Simulation summary

gamma-Ba₄Ta₂O₉ [P6₃/m] was studied in DFT (r2SCAN), where its static k value equals 17.0.
N-type carriers in ordered Sr₀.₇₅Ca₀.₂₅Te [Cmmm] was studied in HSE06 + SOC, where its maximum power factor per unit relaxation time (PF/τ) at room temperature equals 9.9 ×10¹⁰ W/(m K² s), its maximum power factor per unit relaxation time (PF/τ) at 600 K equals 28 ×10¹⁰ W/(m K² s) and its maximum power factor per unit relaxation time (PF/τ) at 900 K equals 50 ×10¹⁰ W/(m K² s).
Within DFT (r2SCAN), GeTa₂O₆ [Cc] (remark: signs depend on the cell's orientation) is found to have an electro-optic tensor element r42 of 1.60 pm/V, an electro-optic tensor element r23 of 1.24 pm/V, an electro-optic tensor element r62 of 1.16 pm/V and an electro-optic tensor element r21 of 0.76 pm/V.
Within DFT (r2SCAN), YNiB4 [I4/mmm] is found to have a percent expansion of the a axis for 1% volume expansion of 0.35 and a relative change in cell parameter c (%) for a relative volume change of 1% of 0.30.